First-principles data

Crystal  Space group  Method  ⟨d⟩ from the Bi site to its 4 NNs [Å]
InAl₄BiSb₄  #8  HSE06  2.742
SrZrBi₂O₈  #12  r²SCAN  2.103
Mg₂Si₂P₃Bi  #5  r²SCAN  2.729
GaAl2As2Bi  Cm  r²SCAN  2.703
In₃Ga₂P₂Bi₃  #5  r²SCAN  2.821
AgCuBi₂S₂Te₂  #5  r²SCAN  2.892
Hg₂Ge₂P₃Bi  #5  PBEsol  2.765
CdBiO₂Cl  #11  r²SCAN  2.210
Hg₂Ge₂Bi₃As  #5  r²SCAN  2.878
In₃AlBi₄  #6  r²SCAN  2.884
In₃GaP₃Bi  #8  r²SCAN  2.811
Mg₂Bi₂O₇  #12  r²SCAN  2.006